* α-cristobalite SiO2 (101) with silanol number α_OH = 4.9 nm⁻² (single silanols), C atom (in C4H12N2Sn; bonded to 3 H and N; C-N 1.44 Å) of the adsorbed product of the step O-Sn(NMe2)3* + H → O-Sn(NMe2)2* + HNMe2 (earlier: Sn(NMe2)4 binds at O-H and loses NMe2 as HNMe2), coverage = 0.61/nm2: r2SCAN on r2SCAN+rVV10 geometries (remark: the product may have lower forms) ground-state partial charge on C from Bader analysis 0.36 e, final-state partial charge on C from Bader analysis, including the charge of the core hole -0.73 e, Bader electrons gained by the adsorbate upon core-hole creation (overestimates the charge transfer) 0.14